Computed values

| compound | space group | case | theory | remark | impurity–vacancy binding energy (positive if attractive) [eV] |
|---|---|---|---|---|---|
| Ti3SiC2 | P63/mmc | Mn diffusing by the vacancy mechanism, occupying the Si lattice site, associated with a missing Si atom | PBEsol on r2SCAN geometries | not checked against measurements | 0.01 |
| RuSi | Pm-3m | K diffusing by the vacancy mechanism, occupying the Ru lattice site, associated with a missing Ru atom | r²SCAN | not checked against measurements; may not be converged with the cell's size | 0.61 |